Simulation summary

PET-MAD-S 1.6 (machine-learned potential) run on Ti₂SiGe [Pmmm] finished: frequency of the lowest Γ-point optical mode (negative values denote imaginary frequencies) = 98.54 1/cm
DFT-LDA run on TiWS₃Te [P3m1] finished: magnetic moment per atom = 0.00 μB/atom